Simulation summary

Within r2SCAN+D3(BJ), a nanosheet of monoclinic BiSb₃Se₄Te₂ [Cm] (3-layer slab) (remark: doubtful) is found to have a cleavage energy of 0.31 J/m².
A sheet of VTeSe4 [C2/m] (4 layers) was studied in rVV10, where its cleavage energy equals 0.42 J/m².
Within r2SCAN+D3(BJ), a nanosheet of orthorhombic AuGaTe₂ [Ibam] (2-layer slab) is found to have a cleavage energy of 0.40 J/m².
Within rVV10, a sheet of HfTaS2Se2 [C2/m] (2 layers) is found to have a cleavage energy of 0.45 J/m².
Within HSE06+D3, a nanosheet of monoclinic Bi₂Sb₄SeTe₈ [Cm] (2-layer slab) is found to have a cleavage energy of 0.28 J/m².
A sheet of WMoS4 [Cm] (1 layer) was studied in r2SCAN+D3(BJ), where its cleavage energy equals 0.45 J/m².
Within rVV10, a nanosheet of monoclinic TiVPtSe₆ [Cm] (2-layer slab) is found to have a cleavage energy of 0.47 J/m².
A sheet of Hf2VSnS8 [P2/m] (1 layer) was studied in rVV10, where its cleavage energy equals 0.37 J/m².
Within rVV10, a nanosheet of triclinic ordered ReS₀.₅Se₁.₅ [P1̄] (2-layer slab) is found to have a cleavage energy of 0.45 J/m².
Within rVV10, a nanosheet of monoclinic FeTa₂S₆ [C2/m] (2-layer slab) is found to have a cleavage energy of 0.45 J/m².
Within r2SCAN+rVV10+SOC, a nanosheet of rhombohedral Zr₂TaSe₆ [R3̄] (1L) is found to have a cleavage energy of 0.34 J/m².
A nanosheet of rhombohedral Hf₂TiTe₆ [R3̄] (1L) was studied in rVV10, where its cleavage energy equals 0.44 J/m².